Calculated properties

When As<sub>2</sub>Te<sub>3</sub> in Cm is calculated with rev-vdW-DF2, the E<sub>exf</sub> per unit area is 24.5 meV/Å^2.